Sc3SbO7 [No. 63]
functional: r²SCAN
bulk modulus: 188 GPa

VRu2Ir [P1], 193Ir Mössbauer spectrum
functional: r²SCAN
mean isomer shift against Ir metal: 1.25 mm/s

Ba2Pt3RhO12 [No. 166]
functional: r²SCAN
volume: 13.8 Å³/atom

CsTlMoCl6 [P312]
functional: r²SCAN+U+rVV10
energy above hull: 115 meV/atom
density: 3.37 g/cm³
formation energy with spin-orbit coupling: -1.340 eV/atom